First-principles data

RhH(PF$_{3}$)$_{4}$* → RhH(PF$_{3}$)$_{3}$* + PF$_{3}$* on Rh(111) / optB88-vdW//rev-vdW-DF2 (remark: the same calculation in rev-vdW-DF2 missed its lab check; an adsorbed state has a lower form, perhaps behind a barrier; no saddle was found on the path) / energy barrier of the proposed pathway from the adsorbed reactant 0.00 eV
the reaction Ti(N(CH3)2)2(NH3)Cl2* → Ti(N(CH3)2)2(HCl)(NH2)Cl* on N/Ti-terminated TiN(100) / rev-vdW-DF2 (remark: this method missed its lab check; probably too high; no saddle, and the path may rise further) / energy barrier of the proposed pathway from the adsorbed reactant 3.02 eV
*MoF$_{5}$ → *MoF$_{4}$ + *F over Mo(111) / rev-vdW-DF2 (remark: this method missed its lab check; it probably has a faster way to split; no saddle, as the path falls straight to the products; a reactant or product has no intact minimum; further bonds break past the saddle) / energy barrier of the proposed pathway from the adsorbed reactant 0.10 eV / apparent activation energy along the proposed path, relative to the reactant in the gas phase -4.85 eV
the reaction SiBr2I2* → SiBr2I* + I* on Si-terminated hexagonal MoSi2(10-11) / r2SCAN+rVV10//rev-vdW-DF2 (remark: the same calculation in rev-vdW-DF2 missed its lab check; the surface itself rearranges; no saddle, as the path falls straight to the products) / energy barrier of the proposed pathway from the adsorbed reactant 0.20 eV / apparent activation energy along the proposed path, relative to the reactant in the gas phase -0.49 eV
reaction Al(CH3CH(CH2)CH3)2(Cp)* → Al(CH3CH(CH2)CH3)2* + (Cp)* on Al-terminated γ-TiAl(110) / rev-vdW-DF2 (remark: this method missed its lab check; no saddle was found on the path; the top lies below the separated reactants or products) / energy barrier of the proposed pathway from the adsorbed reactant -0.02 eV / apparent activation energy along the proposed path, relative to the reactant in the gas phase -0.92 eV
reaction Al(CH3CH(CH2)CH3)2(Cp)* → Al(CH3CH(CH2)CH3)2* + (Cp)* on Al-terminated θ-CuAl2(001) / optB88-vdW//rev-vdW-DF2 (remark: the same calculation in rev-vdW-DF2 missed its lab check; an earlier saddle may be higher; no saddle was found on the path; the top lies below the separated reactants or products) / energy barrier of the proposed pathway from the adsorbed reactant -0.03 eV / apparent activation energy along the proposed path, relative to the reactant in the gas phase -1.44 eV
fragmentation of surface-bound Mo(NH$_{3}$)(CO)$_{2}$ into surface-bound Mo(NH$_{3}$)(CO) and CO on the (001) face of beta-Mo$_{2}$N terminated by molybdenum and nitrogen / rev-vdW-DF2 (remark: this method missed its lab check; the surface itself rearranges; no saddle, as the path falls straight to the products) / energy barrier of the proposed pathway from the adsorbed reactant 0.99 eV
surface reaction AlI$_{3}$_ads → AlI$_{2}$_ads + I_ads on RhAl(110), Al/Rh termination / optB88-vdW//rev-vdW-DF2 (remark: the same calculation in rev-vdW-DF2 missed its lab check; it probably has a faster way to split; no saddle, as the path falls straight to the products; the top lies below the separated reactants or products) / energy barrier of the proposed pathway from the adsorbed reactant -0.09 eV / apparent activation energy along the proposed path, relative to the reactant in the gas phase -3.08 eV
CoH(PF$_{3}$)$_{2}$* → CoH(PF$_{3}$)* + PF$_{3}$* on Al/Co-terminated CoAl(110) / optB88-vdW//rev-vdW-DF2 (remark: the same calculation in rev-vdW-DF2 missed its lab check; the program warned about an electronic state; no saddle, as the path falls straight to the products; the top lies below the separated reactants or products) / energy barrier of the proposed pathway from the adsorbed reactant -0.06 eV
CH$_{3}$CCH(ads) → CH$_{2}$CCH(ads) + H(ads) on Si-terminated PtSi(011) (axes b < a < c) / optB88-vdW//rev-vdW-DF2 (remark: the same calculation in rev-vdW-DF2 missed its lab check; no saddle, as the path falls straight to the products) / energy barrier of the proposed pathway from the adsorbed reactant 1.49 eV / apparent activation energy along the proposed path, relative to the reactant in the gas phase -0.73 eV
surface reaction AlF$_{3}$_ads → AlF$_{2}$_ads + F_ads on NiAl(110), Al/Ni termination / r2SCAN+rVV10//rev-vdW-DF2 (remark: the same calculation in rev-vdW-DF2 missed its lab check; no saddle was found on the path; the top lies below the separated reactants or products) / energy barrier of the proposed pathway from the adsorbed reactant 0.76 eV / apparent activation energy along the proposed path, relative to the reactant in the gas phase -1.44 eV
reaction Ni(tmeda)Cl* → Ni(tmeda)* + Cl* on Ni/Si-terminated NiSi(111), tmeda: tetramethylethylenediamine / optB88-vdW//rev-vdW-DF2 (remark: the same calculation in rev-vdW-DF2 missed its lab check; no saddle, as the path falls straight to the products; the top lies below the separated reactants or products) / energy barrier of the proposed pathway from the adsorbed reactant -0.01 eV
the reaction Al(CH3)2* → Al(CH3)* + CH3* on Al-terminated Al3Ta(110) / r2SCAN+rVV10//rev-vdW-DF2 (remark: the same calculation in rev-vdW-DF2 missed its lab check; no saddle was found on the path; the top lies below the separated reactants or products) / energy barrier of the proposed pathway from the adsorbed reactant 0.12 eV
SiOC(CH$_{3}$)(CHC(CH$_{3}$)(O))(a) fragmentation to acac(a) + Si(a) on (211)-oriented iridium, acac: acetylacetonate / optB88-vdW//rev-vdW-DF2 (remark: the same calculation in rev-vdW-DF2 missed its lab check; a much lower path may exist; an earlier saddle may be higher; no saddle, and the path may rise further) / energy barrier of the proposed pathway from the adsorbed reactant 1.32 eV
SiBrCl_ad → SiCl_ad + Br_ad on TiSi$_{2}$(021) (C49 phase, Si termination, axes b > c > a) / r2SCAN+rVV10//rev-vdW-DF2 (remark: the same calculation in rev-vdW-DF2 missed its lab check; the surface itself rearranges; no saddle, as the path falls straight to the products) / energy barrier of the proposed pathway from the adsorbed reactant 0.14 eV
the reaction SiI2OH* → SiI2* + OH* on Si-terminated tetragonal WSi2(112) / RPBE//rev-vdW-DF2 (remark: no saddle, as the path falls straight to the products) / energy barrier of the proposed pathway from the adsorbed reactant 0.08 eV
SiH$_{2}$OH* → SiH$_{2}$* + OH* on Ru(10$\bar{1}$1) / RPBE//rev-vdW-DF2 (remark: the barrier may be far too high, as the path may not begin at the reactant's lowest pose; no saddle, as the path falls straight to the products) / energy barrier of the proposed pathway from the adsorbed reactant 1.14 eV
fragmentation of surface-bound Mo(cyclo[CCHCHCHCHCH]) into Mo and cyclo[CCHCHCHCHCH] adsorbates on silicon-terminated Mo$_{3}$Si(110) / r2SCAN+rVV10//rev-vdW-DF2 (remark: the same calculation in rev-vdW-DF2 missed its lab check; no saddle was found on the path) / energy barrier of the proposed pathway from the adsorbed reactant 1.70 eV
the reaction HBr* → Br* + H* on Si-terminated Mo5Si3(110) / r2SCAN+rVV10//rev-vdW-DF2 (remark: the same calculation in rev-vdW-DF2 missed its lab check; no saddle was found on the path) / energy barrier of the proposed pathway from the adsorbed reactant 0.00 eV / apparent activation energy along the proposed path, relative to the reactant in the gas phase -0.31 eV
SiICH$_{2}$CHCH$_{2}$* → CH$_{2}$CHCH$_{2}$* + SiI* on Si-terminated NiSi$_{2}$(111) / rev-vdW-DF2 (remark: this method missed its lab check; no saddle, as the path falls straight to the products) / energy barrier of the proposed pathway from the adsorbed reactant 0.67 eV
reaction Ru(acac)2(CO)* → Ru(acac)(CO)* + acac* on Al-terminated RuAl(100), acac: acetylacetonate / optB88-vdW//rev-vdW-DF2 (remark: the same calculation in rev-vdW-DF2 missed its lab check; no saddle was found on the path) / energy barrier of the proposed pathway from the adsorbed reactant 0.40 eV
SiFI$_{2}$* → SiFI* + I* step on the Si-terminated RhSi(011) slab (MnP prototype, axes b < a < c) / r2SCAN+rVV10//rev-vdW-DF2 (remark: the same calculation in rev-vdW-DF2 missed its lab check; no saddle was found on the path) / energy barrier of the proposed pathway from the adsorbed reactant 0.00 eV
reaction Ta((CH3)3CN)* → Ta* + (CH3)3CN* on N-terminated ε-TaN(10-11) / r2SCAN+rVV10//rev-vdW-DF2 (remark: the same calculation in rev-vdW-DF2 missed its lab check; no saddle, and the path may rise further) / energy barrier of the proposed pathway from the adsorbed reactant 1.14 eV
Al(CH$_{3}$)F$_{2}$* → AlF$_{2}$* + CH$_{3}$* on W(110) / optB88-vdW//rev-vdW-DF2 (remark: the same calculation in rev-vdW-DF2 missed its lab check; no saddle, as the path falls straight to the products) / energy barrier of the proposed pathway from the adsorbed reactant 0.07 eV / apparent activation energy along the proposed path, relative to the reactant in the gas phase -1.82 eV